Calculated properties

In3Pd2 in P-3m1, trigonal, Ca on the In site (11-fold site), 1 out of 18 by hybrid DFT (HSE06) → electronic density of states near the Fermi level (within about 0.4 eV) 0.258 states/eV per atom